Calculated properties

| compound | space group | system | theory | remark | result |
|---|---|---|---|---|---|
| BaAgGe3 | I4mm | - | r2SCAN meta-GGA | - | ρλ product along [001] 92.40 10⁻¹⁶ Ω m² |
| tetragonal TiNiCuSi₂ | I4̄m2 | - | r2SCAN meta-GGA | - | ρλ product along [001] 14.03 10⁻¹⁶ Ω m² |
| tetragonal SrRuRhAs₂ | I4̄m2 | - | r2SCAN meta-GGA | - | ρλ product along [001] 35.74 10⁻¹⁶ Ω m² |
| Sc2N | P63mc | - | r2SCAN meta-GGA | - | ρλ product along [001] 20.23 10⁻¹⁶ Ω m² |
| tetragonal SrCa₂Au₃ | P4/mmm | - | r2SCAN meta-GGA | - | ρλ product along [001] 12.23 10⁻¹⁶ Ω m² |
| trigonal Ru₂SiGe₃ | P3m1 | - | r2SCAN meta-GGA | - | ρλ product along [001] 25.66 10⁻¹⁶ Ω m² |
| tetragonal TiAlSb | P4/nmm | - | r2SCAN meta-GGA | - | ρλ product along [001] 20.73 10⁻¹⁶ Ω m² |
| tetragonal BaCdIn₃ | I4mm | - | DFT (PBEsol) | doubtful | ρλ product along [001] 26.73 10⁻¹⁶ Ω m² |
| trigonal PdNiAgIn₂ | P3m1 | under an applied pressure of 12 GPa | r2SCAN meta-GGA | - | ρλ product along [001] 9.604 10⁻¹⁶ Ω m² |
| tetragonal Cu₂NiAl₃ | P4/mmm | - | r2SCAN meta-GGA | - | ρλ product along [001] 12.95 10⁻¹⁶ Ω m² |
| tetragonal Sc₃NiAu₂ | P4/mmm | lattice fixed to that of Sc₃NiZn₂ | DFT (PBEsol) | - | ρλ product along [001] 9.814 10⁻¹⁶ Ω m² |
| tetragonal CaCo₂BP | I4mm | - | r2SCAN meta-GGA | - | ρλ product along [001] 16.82 10⁻¹⁶ Ω m² |
| tetragonal SrMgZnSi₂ | I4̄m2 | lattice fixed to that of SrAgZnSi₂ | DFT (PBEsol) | - | ρλ product along [001] 31.93 10⁻¹⁶ Ω m² |
| HfZrTiN2 | R3m | - | r2SCAN meta-GGA | - | ρλ product along [001] 15.29 10⁻¹⁶ Ω m² |
| tetragonal ZrNb₂Al | P4/mmm | - | r2SCAN meta-GGA | - | ρλ product along [001] 8.378 10⁻¹⁶ Ω m² |
| tetragonal YPd₂P₂ | P4/mmm | - | r2SCAN meta-GGA | - | ρλ product along [001] 7.180 10⁻¹⁶ Ω m² |
| trigonal BaScCu₂Si₂ | P3̄m1 | - | r2SCAN meta-GGA | - | ρλ product along [001] 35.66 10⁻¹⁶ Ω m² |
| hexagonal ZrPdSi | P6̄m2 | - | r2SCAN meta-GGA | - | ρλ product along [001] 10.04 10⁻¹⁶ Ω m² |
| tetragonal LaRuGe | P4/nmm | - | DFT (PBEsol) | - | ρλ product along [001] 12.61 10⁻¹⁶ Ω m² |
| trigonal Zn₂InSb₂ | P3̄m1 | - | r2SCAN meta-GGA | - | ρλ product along [001] 24.27 10⁻¹⁶ Ω m² |
| rhombohedral PtAl₄ | R3̄m | - | r2SCAN meta-GGA | - | ρλ product along [001] 7.492 10⁻¹⁶ Ω m² |
| tetragonal CaAu₂Ge₂ | I4/mmm | lattice fixed to that of CaPd₂Ge₂ | DFT (PBEsol) | - | ρλ product along [001] 11.32 10⁻¹⁶ Ω m² |
| tetragonal Y₃Ir₂Au | P4/mmm | - | r2SCAN meta-GGA | - | ρλ product along [001] 15.00 10⁻¹⁶ Ω m² |
| tetragonal RuPdP | P4/nmm | - | r2SCAN meta-GGA | - | ρλ product along [001] 11.97 10⁻¹⁶ Ω m² |
| hexagonal AgInSn | P6₃mc | - | DFT (PBEsol) | - | ρλ product along [001] 10.48 10⁻¹⁶ Ω m² |
| trigonal Y₃PSe₂ | P3̄m1 | - | r2SCAN meta-GGA | - | ρλ product along [001] 14.84 10⁻¹⁶ Ω m² |
| hexagonal AlYZn₄ | P6/mmm | - | r2SCAN meta-GGA | - | ρλ product along [001] 14.23 10⁻¹⁶ Ω m² |
| hexagonal Ir₅In | P6̄2m | lattice fixed to that of Pt₅In | r2SCAN meta-GGA | - | ρλ product along [001] 8.372 10⁻¹⁶ Ω m² |
| TaAu5 | P4/mmm | - | DFT (PBEsol) | - | ρλ product along [001] 15.74 10⁻¹⁶ Ω m² |
| 4H-Cu | - | - | r2SCAN meta-GGA | - | ρλ product along [001] 7.030 10⁻¹⁶ Ω m²; total energy with respect to the face-centered cubic phase 1.76 meV per atom |
| tetragonal W₂Ru₃Al | P4/mmm | - | r2SCAN meta-GGA | - | ρλ product along [001] 13.72 10⁻¹⁶ Ω m² |
| tetragonal TaZn | P4/mmm | - | r2SCAN+SOC | - | ρλ product along [001] 22.89 10⁻¹⁶ Ω m² |